Simulation summary

At the r²SCAN+U level, orthorhombic ZnVO3 [Cmcm] shows a root-mean-square displacement of oxygen atoms along a at 298 K of 0.113 angstrom, a root-mean-square displacement of oxygen atoms along b at 298 K of 0.101 angstrom and a root mean square atomic displacement (O, ∥ c, 298 K) of 0.113 angstrom.

At the r²SCAN with spin–orbit coupling level, electrons in trigonal Mo3Se4S2 [P3m1] (remark: The undoped crystal's own electrons and holes change the coefficient by 10 μV/K or more up to 10¹⁸ per cm³ at 600 K and up to 10¹⁹ at 900 K, and the second set's often at heavier doping and lower temperature too. Those values hang on the gap, and on giving electrons and holes the same relaxation time. r2SCAN usually makes a gap too narrow. HSE06 gives these bands a gap of 0.83 eV) shows a Seebeck coefficient (1e+18 cm⁻³ doping, 900 K) of -133 μV K⁻¹, a Seebeck coefficient (1e+19 cm⁻³ doping, 900 K) of -285 μV K⁻¹, a Seebeck coefficient (1e+20 cm⁻³ doping, 900 K) of -197 μV K⁻¹ and a Seebeck coefficient (1e+21 cm⁻³ doping, 900 K) of -43 μV K⁻¹.

At the PBEsol with spin–orbit coupling level, rhombohedral Sn4P3 [R-3m] shows a Fermi velocity v_F (rms) of 0.87 ×10⁶ m/s, a ħω_ln of 17 meV, an Allen–Dynes root-mean-square phonon frequency ω_2 of 21 meV, a λ⟨(ħω)²⟩ of 190 meV², a λ-weighted median phonon energy of 22 meV and an energy of the highest-frequency phonon mode of 31 meV.

According to r²SCAN, tetragonal Pd5AgP [P4/mmm] has a ρ(300 K) of 9.7 uOhm cm.

According to r²SCAN+U, α-MnSO4 (300 K) has a lattice thermal conductivity along the a axis within a single 100 nm grain of 4.1 W/mK, a lattice thermal conductivity along the b axis within a single 100 nm grain of 2.4 W/mK and a lattice thermal conductivity along the c axis within a single 100 nm grain of 3.0 W/mK.

At the r²SCAN with spin–orbit coupling level, holes in orthorhombic CH3CsN2O [P2_12_12_1] (remark: The holes are so heavy that they may hop rather than move in bands, which the calculation assumes) shows a Seebeck coefficient (1e+18 cm⁻³ doping, 600 K) of 794 μV K⁻¹, a Seebeck coefficient (1e+19 cm⁻³ doping, 600 K) of 595 μV K⁻¹, a Seebeck coefficient (1e+20 cm⁻³ doping, 600 K) of 397 μV K⁻¹ and a Seebeck coefficient (1e+21 cm⁻³ doping, 600 K) of 202 μV K⁻¹.

At the r²SCAN level, orthorhombic AgCuVO4 [Pnma] (300 K) shows a 50% quantile of the κ_L-weighted phonon frequency distribution of 47 cm^-1 and a 90% quantile of the κ_L-weighted phonon frequency distribution of 251 cm^-1.

According to HSE06 with spin–orbit coupling, holes in tetragonal Cu4SiP8 [I4_1/a] has a Seebeck coefficient (1e+18 cm⁻³ doping, 300 K) of 615 μV K⁻¹, a Seebeck coefficient (1e+19 cm⁻³ doping, 300 K) of 417 μV K⁻¹, a Seebeck coefficient (1e+20 cm⁻³ doping, 300 K) of 224 μV K⁻¹ and a Seebeck coefficient (1e+21 cm⁻³ doping, 300 K) of 66 μV K⁻¹.